Simulation summary

crystal & case & functional & remark & surface energy (mean of both faces) [J/m²] & energy relative to the bulk monoclinic (P21/c) phase [meV per cation] & energy of the crystal that it was cut from relative to the bulk monoclinic (P21/c) phase [meV per cation] & magnitude of the difference between its faces' vacuum levels [eV] \\
\hline
antipolar Pbca Hf0.5Zr0.5O2 (211) slab in vacuum (3 cation layers) & indices defined for lattice constants 10.0, 5.2, 5.1 Å, hafnium and zirconium occupying alternate planes, nothing adsorbed & LDA on r2SCAN+rVV10 geometries & not checked against measurements & 1.49 & 727.4 & 26.8 & 0.01 \\